Calculated properties

monoclinic InSb2GaAlAs5 in Cm, no. 8; MACE-MPA-0 (machine-learned potential); volume: 28.4 Å³/atom